Computed values

r2SCAN+rVV10 run on adsorbate-free W (110) facet, F atom (bonded to 3 W of the surface; one of 2 alike) of reacted SF6 (split into FS (on W) and 5 × F (on W)), surface coverage 0.88 nm⁻² (remark: other products may be lower) finished: closest F–W contact distance to the surface = 2.10 Å, longest adsorbate–surface F–W bond = 2.43 Å, height along the surface normal, measured from the adsorbate-free slab's topmost heavy atom = 1.5 Å